DFT results

Crystal; Space group; System; Functional; Volume [Å³/atom]
Cu3SbTe3; R-3; -; r2SCAN+rVV10; 24.2
Ge12Sb14OTe32; P1; nonmagnetic calculation; r2SCAN+rVV10; 31.1
UCuSb2 (uranium copper antimonide); P21/m; -; r2SCAN meta-GGA; 23.4
intermetallic La3Zn2; I4/mmm; -; r2SCAN meta-GGA; 28.7
Lu6WO12 (lutetium tungsten oxide); R-3; -; r2SCAN meta-GGA; 12.8
Ba3In2Sb4 (barium indium antimonide); Pnnm; -; r2SCAN+rVV10; 37.7
TiYO3F; C2/m; -; r2SCAN meta-GGA; 13.6
MgGe2Se4; R3m; -; r2SCAN+rVV10; 23.3